First-principles data

Calculations on γ-indium sulfide with LDA yield a second-order elastic constant C33 of 40.76 GPa, a second-order elastic constant C44 of 10.48 GPa and a VRH Poisson's ratio of 0.283.
With PBE, we obtain for trigonal ordered MgS0.5Se0.5 (space group P3m1) (under 4 GPa pressure) a harmonic mean of the directional hole effective masses of 0.656 m_0.
Calculations on Pb11Bi (space group Pmm2) with LDA (remark: doubtful) yield an average DOS within approximately ±0.4 eV of the Fermi level of 0.467 states/eV per atom.
With r²SCAN, we obtain for orthorhombic ordered Ge0.375Si0.625 (space group Amm2) (+4.5% biaxial strain parallel to (001), zero out-of-plane strain) a softest optical mode frequency at q = 0 (negative if unstable) of 90.93 cm-1.